DFT results

crystal, symmetry, functional, one-dimensional r.m.s. amplitude of vibration of cesium atoms at 0 K [angstrom], one-dimensional r.m.s. amplitude of vibration of boron atoms at 0 K [angstrom], one-dimensional r.m.s. amplitude of vibration of oxygen atoms at 0 K [angstrom]
CsBO2 (caesium metaborate), "R-3c, rhombohedral", r2SCAN, 0.050, 0.063, 0.072